DFT results

DFT-LDA predicts that perovskite-type SrTiO3 in which hafnium replaces 2 of the titanium atoms in 8 formula units (single SQS, relaxed to zero stress) (remark: not checked against measurements) has an E_form from 0.75 perovskite-type SrTiO3 and 0.25 perovskite-type SrHfO3 of 61.3 meV per formula unit.
r2SCAN+rVV10 predicts that a perovskite SrTiO3/SrHfO3 (111) superlattice (alternating 3 and 1 cation planes, zero stress) (remark: not checked against measurements) has an E_form from 0.75 perovskite-type SrTiO3 and 0.25 perovskite-type SrHfO3 of 54.9 meV per formula unit.
DFT (PBEsol) predicts that perovskite-type SrTiO3 in which hafnium replaces 1 of the titanium atoms in 4 formula units (fully optimized at 0 GPa) (remark: not checked against measurements) has an E_form from 0.75 perovskite-type SrTiO3 and 0.25 perovskite-type SrHfO3 of 52.6 meV per formula unit.